At the LDA (VWN) level, VZrCSi in P4/mmm shows a density of states within about 0.2 eV of the Fermi level of 0.584 states/eV per atom and a mean Fermi velocity of 3.159 10⁵ m/s. At the r2SCAN meta-GGA level, TiCoCu2 in P4mm (remark: doubtful) shows a density of states within about 0.2 eV of the Fermi level of 0.521 states/eV per atom. According to DFT-LDA, rock-salt zirconium carbide has a density of states within about 0.2 eV of the Fermi level of 0.152 states/eV per atom, a mean Fermi velocity of 5.624 10⁵ m/s, a Drude plasma energy (mean over directions) of 3.217 eV and a resistivity times mean free path, ρλ (mean over directions) of 30.60 10⁻¹⁶ Ω m². According to DFT-LDA, NbIr3 in Pm-3m has a density of states within about 0.2 eV of the Fermi level of 0.394 states/eV per atom and a mean Fermi velocity of 6.153 10⁵ m/s. According to DFT-LDA, K2PtCl6-type Rb₂WCl₆ has a density of states within about 0.2 eV of the Fermi level of 0.946 states/eV per atom. According to optB86b-vdW, WRe in Pm-3m has a density of states within about 0.2 eV of the Fermi level of 0.890 states/eV per atom, a Drude plasma energy (mean over directions) of 8.490 eV and a resistivity times mean free path, ρλ (mean over directions) of 4.956 10⁻¹⁶ Ω m². According to DFT (PBEsol), ordered NiGe₀.₂₅Si₀.₇₅ in R3 has a density of states within about 0.2 eV of the Fermi level of 0.359 states/eV per atom, a shear modulus (Hill average) of 47.64 GPa, a Young's modulus (Hill average) of 131.6 GPa, an elastic constant C11 of 271.3 GPa, an elastic constant C12 of 145.7 GPa and an elastic constant C13 of 141.9 GPa. At the DFT (PBE) level, B2 MgAg shows a density of states within about 0.2 eV of the Fermi level of 0.288 states/eV per atom, a mean Fermi velocity of 12.63 10⁵ m/s, a shear modulus (Hill average) of 28.72 GPa, a Young's modulus (Hill average) of 74.98 GPa, an elastic constant C11 of 81.20 GPa and an elastic constant C12 of 55.57 GPa. In the lab, it shows a C11 of 83.8 GPa (beta', single crystal, 300 K) and a C12 of 56 GPa (B2, single crystal, 298 K). At the r2SCAN meta-GGA level, PtSb in P63/mmc (on the lattice of NiSb) shows a density of states within about 0.2 eV of the Fermi level of 0.289 states/eV per atom, a mean Fermi velocity of 9.582 10⁵ m/s, a Drude plasma energy (mean over directions) of 7.119 eV, a Drude plasma energy (in the basal plane) of 7.130 eV, a Drude plasma energy (along c) of 7.095 eV and a resistivity times mean free path, ρλ (mean over directions) of 10.93 10⁻¹⁶ Ω m². According to PBEsol+D3(BJ), hcp cadmium (under 1 GPa pressure) has a density of states within about 0.2 eV of the Fermi level of 0.213 states/eV per atom and a mean Fermi velocity of 14.08 10⁵ m/s. According to vdW-DF-cx, C11b Ti₂Pd (biaxially strained by +1.5% in the (001) plane) has a density of states within about 0.2 eV of the Fermi level of 0.612 states/eV per atom and a mean Fermi velocity of 4.242 10⁵ m/s. At the r2SCAN meta-GGA level, Ta2WCN2 in P3m1 shows a density of states within about 0.2 eV of the Fermi level of 0.077 states/eV per atom, a shear modulus (Hill average) of 259.3 GPa, a Young's modulus (Hill average) of 630.0 GPa, an elastic constant C11 of 680.2 GPa, an elastic constant C12 of 228.8 GPa and an elastic constant C13 of 156.0 GPa.